Computed values

[r2SCAN with semicore states] low-density amorphous InGaZnO₄ (4.75 g/cm³), O atom (bonded to 1 In and 2 Zn at 1.86 to 2.00 Å), no defects, quench #1 (remark: such values missed their lab check; a learned potential made the glass): quadrupole coupling C_Q of ¹⁷O = 4.70 MHz